Calculated properties

intermetallic VWRu, (100) slab, thickness: approx. 8 Å by PBEsol → work function 4.07 eV
Ta3WRu2, (101) film, about 9 Å thick ({310} on the underlying cubic axes) by PBEsol → work function 4.36 eV
intermetallic NiAl2 (100) surface (I4/mmm), slab thickness = 4.0 Å by HSE03 → work function 4.39 eV
niobium tungsten selenide (Nb3WSe8) (Cm), 2D slab, 1-layer slab by r²SCAN → work function 5.57 eV
intermetallic FePt5Zn4 (110) surface (P4/mmm), slab thickness = 6.0 Å by HISS → work function 4.74 eV
calcium manganese ruthenium silicide (CaMnRuSi2) (I-4m2), (100) surface, slab thickness = 4.0 Å by HISS → work function 3.49 eV
hafnium platinum silicide (HfPtSi2) (Pmn2_1), (010) surface, slab thickness = 5.7 Å by r2SCAN+rVV10 (remark: doubtful) → work function 4.65 eV
PdSbF6 (001) surface (Fm-3m), slab thickness = 4.2 Å by r2SCAN+SOC → work function 6.73 eV